Calculated properties

Within r²SCAN+rVV10, hexagonal ScB2(0001) on orthorhombic RuAs2(001) (remark: this method failed a lab check: work of separation) is found to have a work of separation of 3.87 J m⁻². the CuPd(110)–ScPO4(100) interface was studied in r²SCAN+rVV10 (remark: this method failed a lab check: a work of adhesion's change between two substrates), where its work of separation equals 0.73 J m⁻², its work of adhesion W_ad (at most 2γ_metal) equals 0.73 J m⁻² and its Young contact angle θ_Y equals 129 °. Within r²SCAN+rVV10, trigonal V6C5(0001) on hexagonal Al5C3N(0001) (remark: this method failed a lab check: work of separation) is found to have a work of separation of 2.16 J m⁻². Within r²SCAN+rVV10, D03 LaMg3(100) on rhombohedral Bi2Te3(0001) (remark: this method failed a lab check: work of separation) is found to have a work of separation of 1.80 J m⁻². trigonal Sb2Te(0001) on orthorhombic Ag5SbS4(110) was studied in r²SCAN+rVV10 (remark: this method failed a lab check: work of separation), where its work of separation equals 0.31 J m⁻². the Au(001)–NiGe(210) interface was studied in r²SCAN+rVV10, where its work of separation equals 2.29 J m⁻², its work of adhesion W_ad (at most 2γ_metal) equals 2.29 J m⁻², its Young contact angle θ_Y equals 50 ° and its interfacial distance equals 1.45 Å. Fm-3m Li2Se(110) on P63/mmc InGaO3(11-20) was studied in r²SCAN+rVV10, where its work of separation equals 1.21 J m⁻², its smallest cross-interface atomic separation equals 1.79 Å and its interfacial dipole energy equals 0.07 eV. cubic YbHg(111) on hexagonal Zr(0001) was studied in r²SCAN+rVV10, where its work of separation equals 2.50 J m⁻², its smallest cross-interface atomic separation equals 2.88 Å and its V_CPD equals -0.45 eV. the TiAl(101)–Ta-terminated tungsten carbide-type TaN(10−11) interface was studied in r²SCAN+rVV10 (remark: this method failed its lab check), where its work of separation equals 3.89 J m⁻², its work of adhesion W_ad (at most 2γ_metal) equals 3.89 J m⁻² and its Young contact angle θ_Y equals 26 °. Within r²SCAN+rVV10, the Ir(111)–Ta2O5(110) interface (remark: this method failed a lab check: a work of adhesion's change between two substrates) is found to have a work of separation of 1.39 J m⁻², a work of adhesion W_ad (at most 2γ_metal) of 1.39 J m⁻² and a Young contact angle θ_Y of 121 °. hexagonal NiAs(10-10) on cubic NbC(100) was studied in r²SCAN+rVV10, where its work of separation equals 1.13 J m⁻², its smallest cross-interface atomic separation equals 2.03 Å and its V_CPD equals 1.39 eV. Within r²SCAN+rVV10, the Al3Sc(111)–RuO2(101) interface (remark: this method failed its lab check) is found to have a work of separation of 3.57 J m⁻², a work of adhesion W_ad (at most 2γ_metal) of 3.00 J m⁻² and a Young contact angle θ_Y of 0 °. Within r²SCAN+rVV10, orthorhombic LaYO3(110) on α-BiTaO4(010) is found to have a work of separation of 1.15 J m⁻², a smallest cross-interface atomic separation of 2.17 Å and an interfacial dipole energy of -0.83 eV. Within r²SCAN+rVV10, wurtz-stannite AgCd2GaS4(110) on hexagonal ZnO(10-10) is found to have a work of separation of 0.88 J m⁻², a smallest cross-interface atomic separation of 2.26 Å and an interfacial dipole energy of 0.20 eV. Within r²SCAN+rVV10, Pa-3 CoS2(100) on I41/amd YSi2(001) is found to have a work of separation of 1.33 J m⁻², a smallest cross-interface atomic separation of 2.34 Å and a V_CPD of 0.35 eV. Within r²SCAN+rVV10, half-Heusler VFeSb(110) on triclinic HfZrO4(101) [baddeleyite (-101)] is found to have a work of separation of 1.52 J m⁻², a smallest cross-interface atomic separation of 1.83 Å and an interfacial dipole energy of 0.73 eV.